{"formula": "Ga₅ZnSr₂", "sg": "No. 63", "xc": "r²SCAN", "density of states at the Fermi level [per eV per atom]": 0.29}
{"formula": "AlMn₄GeC₂", "sg": "No. 187", "xc": "r²SCAN", "density of states at the Fermi level [per eV per atom]": 0.47}
{"formula": "Ir₉FeSc₂", "sg": "No. 123", "xc": "r²SCAN", "density of states at the Fermi level [per eV per atom]": 0.86}
{"formula": "Co₂FeSc", "sg": "No. 166", "xc": "r²SCAN", "density of states at the Fermi level [per eV per atom]": 0.66}
{"formula": "Sn₂CaBa₂Sb₄", "sg": "No. 12", "xc": "r2SCAN+rVV10", "density of states at the Fermi level [per eV per atom]": 0.30}
{"formula": "ScZrPd2", "sg": "Fm-3m", "xc": "r²SCAN", "density of states at the Fermi level [per eV per atom]": 0.81}
{"formula": "InZnCa₂", "sg": "No. 123", "xc": "r²SCAN", "density of states at the Fermi level [per eV per atom]": 0.40}
{"formula": "Zn₅PtPd₂", "sg": "No. 139", "xc": "r²SCAN", "density of states at the Fermi level [per eV per atom]": 0.27}